Task: estimate the HSE06 result for interstitial hydrogen near the Si(001)/SiO2 interface (model 3) (0.5 Å into the amorphous SiO2 from interface 1, bonded to 1 Si at charge +1, bonded to 1 Si at charge -1) (remark: one site in one model; one charge is only metastable; this method missed its lab check).
Answer: thermodynamic charge-state transition energy (+1/-1) from the top of the silicon valence band 1.29 eV, distance of the (+1/-1) trap level below EC of Si -0.17 eV, (+1/-1) charge transition level above the VBM of amorphous SiO2 4.75 eV and trap level (+1/-1) below EC of a-SiO2 2.72 eV